crystal	case	theory	remark	FS segregation energy with the solute in its most stable site on either fracture surface, substitutional site in bulk Ru as zero (negative = bound) [eV]
Pt at the Σ7 (21-30)[0001] symmetric tilt grain boundary in hcp Ru	one solute atom per 0.61 nm²	r2SCAN	not checked against measurements; the host has moments that may be an artifact	-0.90